Formula, Symmetry, Functional, Remark, Mixing energy relative to Ga3P2Sb and In3P2Sb in the Cm structure [meV/atom]
InGa2P2Sb, Cm, MS-PBEl, doubtful: it includes the strain energy of another functional's geometry, 17.79